- Be₂ZnCdSe₄ [No. 82]: HSE06 hybrid DFT (remark: doubtful: it includes the strain energy of another functional's geometry) energy of mixing ΔE_mix (reference states: BeCdSe₂ and BeZnSe₂, both in space group I4̄2d) 9.139 meV/atom